Computed values

Pd on Si's site next to interstitial H in diamond cubic Si [Fd-3m] (charge +1) was studied in r2SCAN (remark: such values missed their lab check; one k-point can split like atoms by about 0.3 eV; the frozen core may make Si's shifts 10 to 20% too large), where its ΔE$_{B}$(Si 2p) w.r.t. perfect bulk (initial-state approx., 1 atom, 1.9 Å from defect center) equals 0.61 eV, its average change in silicon 2p binding energy from its perfect-crystal value for 2 atoms 2.5 Å from the defect center (initial-state approximation) equals 0.67 eV, its initial-state Si 2p core-level binding-energy shift relative to the perfect crystal (single atom 3.2 Å from the defect center, lower value of the 2 inequivalent sites at that distance) equals 0.13 eV, its Si 2p BE shift vs. defect-free bulk in the initial-state approximation (single atom 3.2 Å from the defect centre, higher-valued of 2 environments at this distance) equals 0.22 eV, its average change in silicon 2p binding energy from its perfect-crystal value for 4 atoms 3.5 Å from the defect center (initial-state approximation) equals 0.35 eV and its average change in silicon 2p binding energy from its perfect-crystal value for 2 atoms 3.8 Å from the defect center (initial-state approximation) equals 0.24 eV.